Simulation summary

| Formula | Space group | System | Theory | Remark | Result |
|---|---|---|---|---|---|
| triclinic MgHfZn11 | P-1 | Cd atom occupying a Zn lattice site (site 5 of 7), 1-in-22 replacement | MS-PBEl | doubtful: it includes the strain energy of another functional's geometry | substitution energy 0.37 eV |
| orthorhombic Zn6Se4TeS | C222 | - | OFR2 | - | electron effective mass m* 0.12 m0 |
| trigonal Ni5Cu3In4 | P3m1 | Pb atom occupying an In lattice site (next to 3 Cu, 3 In and 8 Ni), 1-in-12 replacement | LDA | doubtful: it includes the strain energy of another functional's geometry | substitution energy 1.01 eV |
| orthorhombic CaYCu2Ga4 (110) | Amm2 | 5.3 Å slab | r2SCAN | - | mean nearest-neighbour distance 2.584 angstrom; film thickness (nucleus to nucleus) 4.767 angstrom; smallest interatomic separation 2.446 angstrom |
| monoclinic Ti4RuNi3Si4 | Pm | neutral Si-on-Ti antisite (site 2 of 4), relative to the pure elements, supercell of 24 atoms | r2SCAN | - | defect formation enthalpy ΔHf 2.65 eV |
| tetragonal La4Ag3Cu (110) | P4/mmm | 13.1 Å slab | PBEsol | - | electron work function 2.88 eV |
| Al4Zr2C5 | R-3m | - | LDA | - | DOS within ~0.4 eV of EF 0.171 states/eV per atom |
| tetragonal MnHfAs2O8 | I-4m2 | - | r2SCAN | not the ground state | maximum site-projected spin moment 4.441 Bohr magnetons |
| PdIn | Pm-3m | Pt substituting for Pd, 1 in 16 | r2SCAN | - | DOS within ~0.4 eV of EF 0.323 states/eV per atom |
| TiZnGa | - | slab cut parallel to the (11-20) plane, thickness of about 8 Å, with substitution of the outermost Ga by In | r2SCAN | - | DOS within ~0.2 eV of EF 0.567 states/eV per atom |
| orthorhombic PbCd3SeTe3 | Pmm2 | neutral Se-on-Te antisite (next to 3 Cd and 1 Pb), supercell of 32 atoms | HSE06 | - | calculated maximum gap around the Fermi energy 1.773 eV; calculated energy separation between the highest filled and lowest empty states 1.773 eV |
| monoclinic As2O3 | C2 | atomically thin sheet, layer count 3 | HSE06+D3 | - | IP 6.60 eV |